DFT results

## low-density non-crystalline InGaZnO4 (mass density 4.75 g/cm³), O atom (bonded to 1 Ga and 2 Zn at 1.82 to 1.96 Å), defect-free, quenched sample 5
r²SCAN with semicore states results
remark: such values missed their lab check; a learned potential made the glass
electric quadrupole coupling constant C_Q of the O-17 nucleus: -4.94 MHz